{"compound": "Sc4InN5", "space_group": "I4/m", "system": "neutral nitrogen vacancy, μ_N at the N-rich limit", "method": "r2SCAN", "formation enthalpy [eV]": 2.56}
{"compound": "MgBe2S3", "space_group": "Cc", "method": "r2SCAN", "ΔHf [eV/atom]": -1.31}
{"compound": "Sc3Mn18Sn19", "space_group": "Cm", "method": "r2SCAN", "remark": "the magnetic order is undecided", "max. atomic moment [μB]": 3.86, "spontaneous magnetization [T]": 0.08, "abs((N_↑ − N_↓)/(N_↑ + N_↓)) at EF [%]": 11, "FM stabilisation energy against the most favourable competing order [meV per magnetic atom]": 0.0}
{"compound": "Ba4Zn5As4O3", "space_group": "I-4m2", "system": "(105) surface", "method": "r2SCAN+rVV10", "surface formation energy [J/m²]": 0.81}
{"compound": "calcite-type InBO3", "space_group": "R-3c", "system": "carriers: electrons", "method": "HSE06", "HSE06 electron effective mass along the lightest direction [m_e]": 0.40, "HSE06 conduction-band effective mass in the heavy-mass direction [m_e]": 0.64, "assured electron density-of-states effective mass (HSE06) [m_e]": 0.46, "HSE06 conduction-band complexity factor": 1, "assured electron complexity factor (HSE06)": 1, "minimum vertical separation between the two lowest conduction bands near the CBM (HSE06, up to 5 eV) [eV]": 3.44}
{"compound": "CdIn2S4", "space_group": "Fd-3m", "system": "(100) surface", "method": "r2SCAN+rVV10", "surface formation energy [J/m²]": 0.68}
{"compound": "Si5O9Te", "space_group": "P21", "method": "r2SCAN", "modulus of rigidity (G) [GPa]": 35, "Young's modulus E [GPa]": 66}
{"compound": "NaVO3", "space_group": "Cmcm", "method": "r2SCAN+U+rVV10", "modulus of rigidity (G) [GPa]": 26, "Young's modulus E [GPa]": 68}
{"compound": "Hf2NbWC4", "space_group": "Pmmn", "method": "r2SCAN", "D_calc [g/cc]": 12.32, "E_hull (compound itself excluded from the hull) [meV/atom]": 46, "cohesive energy [eV/atom]": 7.91, "DOS at the Fermi level [per eV per atom]": 0.37}
{"compound": "MgCdBe2Te4", "space_group": "I-4", "method": "r2SCAN", "net spin moment [Bohr magnetons per atom]": 0.00}
{"compound": "CuV3O9", "space_group": "C2/c", "method": "r2SCAN", "bulk elastic modulus [GPa]": 34}
{"compound": "LiMg2Hg2AlS6", "space_group": "P1", "method": "r2SCAN+rVV10", "modulus of rigidity (G) [GPa]": 17, "Young's modulus E [GPa]": 47}